DFT results

| compound | case | functional | remark | result |
|---|---|---|---|---|
| reaction Al(Me-amd)I2* → Al(Me-amd)I* + I* on Al-terminated NiAl(100) | Me-amd: N,N'-dimethylacetamidinate | optB88-vdW//rev-vdW-DF2 | the same calculation in rev-vdW-DF2 missed its lab check; a bond is so stretched that an adsorbate may be little more than its pieces; close to its periodic image, so may depend on the cell's size; no saddle was found on the path | barrier along the proposed path, relative to the adsorbed reactant 0.19 eV |
| the reaction MoO2(acac)2* → MoO(acac)2* + O* on Mo(321) precovered with 7.8 O per nm² | 1.67 nm² cell, acac: acetylacetonate | optB88-vdW//rev-vdW-DF2 | the same calculation in rev-vdW-DF2 missed its lab check on clean surfaces' barriers; the barrier may be far too high, as the top wasn't joined to the reactant; no saddle, as the path falls straight to the products | barrier along the proposed path, relative to the adsorbed reactant 0.58 eV; energy of the highest point on the proposed path relative to the gas-phase reactant -3.27 eV |
| reaction Al(iPr-amd)(C2H5)* → Al(iPr-amd)* + C2H5* on Al-terminated Ni2Al3(10-11) | iPr-amd: N,N'-diisopropylacetamidinate | rev-vdW-DF2 | this method missed its lab check; the barrier may be far too high, as the top wasn't joined to the reactant; no saddle, as the path falls straight to the products | barrier along the proposed path, relative to the adsorbed reactant 0.97 eV |
| the reaction Al(CH3CH(CH2)CH3)(MeCp)* → Al(CH3CH(CH2)CH3)* + (MeCp)* on Al-terminated D023-ZrAl3(110) | - | rev-vdW-DF2 | this method missed its lab check; no saddle, as the path falls straight to the products; the top lies below the separated reactants or products | barrier along the proposed path, relative to the adsorbed reactant -0.09 eV |
| conversion of surface-bound SiClN(C(CH3)(NCH(CH3)2))(CH(CH3)2) to surface-bound SiN(C(CH3)(NCH(CH3)2))(CH(CH3)2) plus one chlorine adatom on the cobalt/silicon-terminated (110) face of CoSi2 | - | optB88-vdW//rev-vdW-DF2 | the same calculation in rev-vdW-DF2 missed its lab check; an earlier saddle may be higher; no saddle was found on the path | barrier along the proposed path, relative to the adsorbed reactant 0.54 eV |
| elementary step Al(CH3)2Cl* → Al(CH3)Cl* + CH3* over the Al termination of RuAl(100) covered by an additional 14.9 Al atoms per nm² | 1.07 nm² cell | RPBE//rev-vdW-DF2 | the barrier may be too high, as the path starts above the reactants' lowest state; the layer is metastable; no saddle was found on the path | barrier along the proposed path, relative to the adsorbed reactant 0.42 eV; energy of the highest point on the proposed path relative to the gas-phase reactant -0.12 eV; shift in the gas-referenced energy maximum of the proposed path relative to the clean surface -0.02 eV |